Calculated properties

According to PBEsol + spin-orbit coupling + Landauer transport, N in bcc W (at the Σ7 (321)[-111] STGB) (interstitial, 2.66 solute atoms/nm²) (remark: the same calculation in r2SCAN missed its lab check on pure metals' clean boundaries; may not be converged) has a Δγ_GB (specific resistance change from the clean GB) of 0.26 fΩ m², a specific resistance (resistance × area) of 1.55 fΩ m², an average electron reflection coefficient of 54.5 % and a Landauer conductance per unit cross-sectional area of 0.3527 ×10¹⁵ S/m².